Calculated properties

## YIn3O6 in Pm, no. 6
r2SCAN results
remark: doubtful: the cell and its end members may not have kept one structure
Y2O3–In2O3 mixing energy (P21/m endmembers as reference): 0.168 meV per atom